First-principles data

Within DFT-PBEsol, KP3Zn4 [R-3m, #166] is found to have a second-order elastic constant C$_{33}$ of 80.41 GPa, a second-order elastic constant C$_{44}$ of 25.81 GPa, a ν$_{H}$ of 0.243, a polycrystalline longitudinal sound velocity of 4.906 km/s, an aggregate shear-wave velocity V$_{S}$ of 2.858 km/s and a Debye temperature from elastic wave velocities of 351.0 K.
TaMnAl$_{2}$ [P4/mmm, #123] (cell parameters taken from VMnAl$_{2}$) was studied in DFT-r2SCAN (remark: doubtful), where its second-order elastic constant C$_{33}$ equals 227.9 GPa, its second-order elastic constant C$_{44}$ equals 146.2 GPa, its ν$_{H}$ equals 0.277, its polycrystalline longitudinal sound velocity equals 6.012 km/s, its aggregate shear-wave velocity V$_{S}$ equals 3.339 km/s and its Debye temperature from elastic wave velocities equals 459.9 K.